DFT results

[r2SCAN meta-GGA] Bi1 O3 Sm3 [P42/mnm, tetragonal]: bulk modulus = 99 GPa
[perturbation theory (r2SCAN)] Cd2 Hg1 Sb4 Zn1 [P21, monoclinic], temperature: 600, bands: hse06, carriers: holes, doping: 19: electronic permittivity, as AMSET was given it = 25.4
[r2SCAN meta-GGA] O12 Sr4 Ta3 V1 [C2/m, monoclinic]: density = 7.33 g/cm³, energy above competing phases = 19 meV/atom, cohesive energy = 6.69 eV/atom, states at Fermi level = 0.11 per eV per atom
[r2SCAN meta-GGA] Ba4 H15 K1 Li2 Ru2 [P-3m1, trigonal]: volume = 13.0 Å³ per atom
[r2SCAN meta-GGA] P2 S1 Y4 [R-3m, rhombohedral], (01-18)-oriented surface: work function = 2.94 eV
[r2SCAN meta-GGA] Fe1 Mn3 Te4 [P-3m1, trigonal]: formation energy = -0.38 eV per atom
[r2SCAN meta-GGA] Co2 Fe1 Ni3 Pt3 [C2, monoclinic]: shear modulus = 84 GPa, Young's modulus = 224 GPa
[HSE06 hybrid DFT] Ag1 Ba1 Cu1 Si1 Te4 [I-4, tetragonal]: calculated band gap = 1.08 eV